DFT results

## CSn5 in I-4m2
GGA-PBEsol results
ρλ along the c-axis: 53.82 10⁻¹⁶ Ω m²

## Au3BCa in P-6m2
GGA-PBEsol results
ρλ along the c-axis: 7.467 10⁻¹⁶ Ω m²

## AgMg3Zn2 in P4/mmm
WC results
ρλ along the c-axis: 11.22 10⁻¹⁶ Ω m²

## AgHf2V3 in R-3m
r²SCAN results
ρλ along the c-axis: 12.86 10⁻¹⁶ Ω m²